Calculated properties

Crystal	Symmetry	System	Functional	Remark	Result
CaB2C14	Fmm2	(1 1 1) face	r2SCAN	may be polar	surface energy per unit area 2.69 J/m²
Ni4B9N9Br8	P3m1	(11-20) face	r2SCAN+rVV10	-	surface energy per unit area 1.70 J/m²
Cs8AuTl3In8	R-3c	temperature: 300	r2SCAN	-	lattice thermal conductivity along [001] at 300 K obtained by solving the BTE with r2SCAN force constants 0.17 W/m-K
Be3CoS4	Pmn21	-	r2SCAN	-	elastic shear modulus 55 GPa; Young's modulus (Y) 137 GPa